First-principles data

## a-In–Ga–Zn–O with cation ratio In:Ga:Zn = 4:2:3, In atom (bonded to 5 O; 3.62 Å from the defect) at interstitial H (charge +1; as a hydroxyl; nearest metals Zn at 2.5 Å, In at 2.6 Å, Ga at 2.6 Å, In at 3.3 Å and Ga at 3.4 Å)
r2SCAN meta-GGA results
remark: not checked against measurements; a learned potential made the glass; includes a lasting rearrangement of the glass; without the cell's charged background, about 0.2 eV higher per unit of positive charge; with the core hole its sign may differ
ΔEB(In 1s, initial state) with respect to the pristine-film In average: -0.27 eV
change in the atom's initial-state In 1s binding energy on introducing the defect: -0.01 eV